Calculated properties

compound	space group	theory	remark	enthalpy of formation [eV atom⁻¹]	lab value
hexagonal rhenium diboride	-	PBEsol	-	-0.5	-
Mg4Ag4SbAs3	P-43m, no. 215	LDA	doubtful: it includes the strain energy of another functional's geometry	-0.2	-
V3HfCN3	P4mm	SevenNet-0 (machine-learned potential)	-	-1.0	-
Ag2Ga3	P-3m1, no. 164	PBEsol	-	0.0	-
ordered Cd0.25Hg0.75S	P-43m, no. 215	PET-OMAD-S (machine-learned potential)	-	-0.3	-
ordered SrTe0.25S0.75	Pm-3m, no. 221	PET-OMAD-S (machine-learned potential)	-	-2.0	-
Zr2TiN	P6_3/mmc, no. 194	LDA	doubtful: it includes the strain energy of another functional's geometry	-1.0	-
HfWNbC3	P3m1, no. 156	revPBE	doubtful: it includes the strain energy of another functional's geometry	-0.5	-
Pb2CdS3	P-3m1, no. 164	LDA	-	-0.6	-
rock-salt MgSe	Fm-3m	PBE	-	-1.2	formation enthalpy = -272.3 kJ/mol, or -1.411 eV/atom (rocksalt, 298 K)
α-tantalum hemicarbide	-	r2SCAN	-	-0.7	formation enthalpy = -51 kcal/mol (298 K)
BaCa2Sb2	P-3m1, no. 164	LDA	-	-1.1	-